Simulation summary

* Sn-decorated Σ11 (113)[1-10] STGB of FCC Rh, replacing Rh, 1.19 solute atoms per nm²: r2SCAN shortest tin-rhodium distance 2.73 Å, Sn solute Bader net charge 0.86 e, additional expansion perpendicular to the boundary plane vs. the clean boundary 0.04 Å